Computed values

CuBSe2 (C2/m), at 600 K / r2SCAN meta-GGA / median phonon lifetime (heat-carrying modes, minimum-κ direction) 1.7 ps
PtSe2 (P-3m1), on the r2SCAN structure / G₀W₀@PBE / calculated smallest direct gap 1.09 eV